Calculated properties

r2SCAN run on Rb4P2Se6·4H2O [Pnnm] finished: mean atomic volume = 19 Å³ per atom
r2SCAN run on B4 Fr1 H16 Y1 [I41/a] finished: mean atomic volume = 12 Å³ per atom
r2SCAN run on Ta14 V1 W1 [Cmmm] finished: mean atomic volume = 18 Å³ per atom
r²SCAN+rVV10 run on Br6 I2 Tl1 [C2/c] finished: mean atomic volume = 36 Å³ per atom
r²SCAN+rVV10 run on Bi2 Cs5 Te5 [C2/m] finished: mean atomic volume = 48 Å³ per atom
r²SCAN+rVV10 run on Ba6Sb2AsS [P21/c] finished: mean atomic volume = 42 Å³ per atom
r2SCAN run on As2 Be1 Mn1 Rb1 [I-4m2] finished: mean atomic volume = 23 Å³ per atom
r2SCAN run on Al4 Ir1 Pd3 [P4/mmm] finished: mean atomic volume = 14 Å³ per atom